Simulation summary

At the PET-OMat-S (machine-learned potential) level, Sn4CrC5 (space group No. 156) shows a lowest Γ-point phonon frequency excluding acoustic modes (imaginary reported as negative) of 58.76 1/cm.
According to PET-OMat-S (machine-learned potential), PdFeCaSi2 (space group No. 119) has a lowest Γ-point phonon frequency excluding acoustic modes (imaginary reported as negative) of 172.5 1/cm.
According to Stillinger-Weber (force field), ordered Cd0.25Hg0.25Zn0.5Te (space group No. 8) has a lowest Γ-point phonon frequency excluding acoustic modes (imaginary reported as negative) of 47.04 1/cm.
According to PET-OMAD-S (machine-learned potential), Ag6SbPS6 (space group No. 146) has a lowest Γ-point phonon frequency excluding acoustic modes (imaginary reported as negative) of 19.40 1/cm.
At the DFT-PBEsol level, SnLa2O2 (space group No. 139) shows a lowest Γ-point phonon frequency excluding acoustic modes (imaginary reported as negative) of 68.68 1/cm.
At the MACE-MPA-0 (machine-learned potential) level, CuPdPtFe (space group No. 216) shows a lowest Γ-point phonon frequency excluding acoustic modes (imaginary reported as negative) of 125.6 1/cm.
According to vdW-DF-C09, NbLiSe3 (space group No. 148) has a lowest Γ-point phonon frequency excluding acoustic modes (imaginary reported as negative) of 75.25 1/cm.
At the Stillinger-Weber (force field) level, ZnCd5S5Se (space group No. 8) shows a lowest Γ-point phonon frequency excluding acoustic modes (imaginary reported as negative) of 82.86 1/cm.
At the PET-OMat-S (machine-learned potential) level, PdCu3Sc4 (space group No. 65) shows a lowest Γ-point phonon frequency excluding acoustic modes (imaginary reported as negative) of 60.35 1/cm.
According to PET-OMAD-S (machine-learned potential), Ru4Zr2NbGe2Si2 (space group No. 71) has a lowest Γ-point phonon frequency excluding acoustic modes (imaginary reported as negative) of 101.1 1/cm.
According to DFT-PBEsol, CuFe2Ca2 (space group No. 71) (remark: not the ground state) has a lowest Γ-point phonon frequency excluding acoustic modes (imaginary reported as negative) of 110.4 1/cm.
At the HSE06+D3 level, CO2 (carbon dioxide) (space group No. 60) ((100) in-plane biaxial strain of -1.5%) shows a lowest Γ-point phonon frequency excluding acoustic modes (imaginary reported as negative) of 26.77 1/cm.